Calculated properties

Task: estimate the LDA on r2SCAN+rVV10 geometries result for an unsupported (0001)-oriented slab of 4 cation layers from the P-3m1 hexagonal polymorph of La2O3 (orientation referred to a 3.9 Å × 3.9 Å × 6.1 Å cell, in-plane strain εxx = εyy = -2%, uncovered faces) (remark: not checked against measurements).
Answer: surface energy (mean of both faces, relative to the equally strained crystal) 0.88 J m⁻², energy relative to the bulk hexagonal (P-3m1) phase without strain 348.6 meV per cation, energy of the equally strained crystal that it was cut from relative to the bulk hexagonal (P-3m1) phase without strain -2.9 meV per cation and magnitude of the vacuum-level offset between the two faces 0.00 eV

Task: estimate the r2SCAN on r2SCAN+rVV10 geometries result for a freestanding (011)-oriented monoclinic Hf0.5Zr0.5O2 (P21/c) thin film with a thickness of 8 cation layers (alternating Hf and Zr planes, 1 O per surface per 38 Å² cell replaced by 2 Cl each) (remark: not checked against measurements).
Answer: surface energy (mean of both faces, relative to the crystal and free HCl and H2O at 0 K) 0.52 J m⁻², relative energy ΔE with the bulk m-phase (P21/c) and isolated HCl and H2O at 0 K as reference states 151.4 meV per cation, E_sub per substitution of 2 Cl for one O on the pristine slab, using HCl and producing H2O (negative when energetically favoured) -2.698 eV and magnitude of the vacuum-level offset between the two faces 0.04 eV

Q: What does HSE06 on r2SCAN+rVV10 geometries give for a slab model of the orthorhombic Pca21 HfO2 (100) surface (free-standing, 4 cation layers) (top and bottom surfaces each with 2 adsorbed H2O per 25 Å² cell, polar direction c) (remark: the same calculation in r2SCAN+rVV10 missed its lab check)?
A: The surface energy (mean of both faces, relative to the crystal and free H2O at 0 K) is 0.02 J m⁻².

Q: What does one-shot HSE06 on r2SCAN+rVV10 orbitals and geometries give for an unsupported (100) nanosheet comprising 6 cationic layers of orthorhombic Pbcn-ZrO2 (indices for (a, b, c) = (5.0, 5.6, 5.2) Å, 1 HF(ads) per 29 Å² on each side) (remark: not checked against measurements; the Pbcn crystal isn't quite a minimum)?
A: The surface energy (mean of both faces, relative to the crystal and free HF at 0 K) is 0.58 J m⁻² and the energy above the monoclinic bulk (space group P21/c), with HF referenced to the free molecule at 0 K is 283.4 meV per cation.

Q: What does PBEsol on r2SCAN+rVV10 geometries give for a (100) slab in vacuum with 12 cation layers cleaved from bulk α-PbO2-type GeO2 (space group Pbcn) (bare slab, Miller indices for a 4.3 × 5.3 × 4.8 Å cell) (remark: not checked against measurements)?
A: The surface energy (mean of both faces) is 1.63 J m⁻², the energy relative to bulk rutile (P42/mnm) is 313.3 meV per cation, the energy of the parent bulk crystal relative to bulk rutile (P42/mnm) is 98.0 meV per cation and the magnitude of the vacuum-level offset between the two faces is 0.00 eV.

Task: estimate the r2SCAN+rVV10 on rescaled PBEsol geometries result for the (11-27) surface of Ti (P63/mmc) (unreconstructed, vicinal to (0001)) (remark: not checked against measurements).
Answer: surface energy 2.49 J m⁻²
Experimentally, Ti (Im-3m) has a mean surface energy of 1.7 J/m² (high temperature, near melting point).

Q: What does one-shot HSE06 on r2SCAN+rVV10 orbitals and geometries give for a free-standing (110) film of 4 cation layers cut from α-PbO2-type (Pbcn) SnO2 (indexed on a 4.7 × 5.7 × 5.2 Å cell, with 2 HF taken up on each face per 39 Å² cell) (remark: not checked against measurements)?
A: The surface energy (mean of both faces, relative to the crystal and free HF at 0 K) is -0.41 J m⁻², the energy relative to bulk rutile (P42/mnm) and isolated HF at 0 K is -64.1 meV per cation, the energy of the parent bulk crystal relative to bulk rutile (P42/mnm) is 59.5 meV per cation and the energy of adsorption on the initially bare film, per HF (negative when energetically favoured) is -2.193 eV.

Q: What does PBEsol on r2SCAN+rVV10 geometries give for free-standing TiO2 in the rutile structure (P42/mnm, (001) slab, thickness = 10 cation layers) (2×2, N-substituted faces, 2 × (2 N in place of 3 O) on each side per 84 Å² cell) (remark: not checked against measurements)?
A: The surface energy (mean of both faces, relative to the crystal and free NH3 and H2O at 0 K) is 2.98 J m⁻², the ΔE per 3 O → 2 N substitution (vs. bare film, NH3 in, H2O out, negative if favorable) is 4.361 eV and the magnitude of the vacuum-level offset between the two faces is 0.40 eV.